compound, symmetry, theory, density [g/cm³], energy above competing phases [meV/atom], cohesive energy [eV/atom], states at Fermi level [per eV per atom]
SrAl2Si2, P-3m1, r²SCAN, 2.91, -63, 4.02, 0.08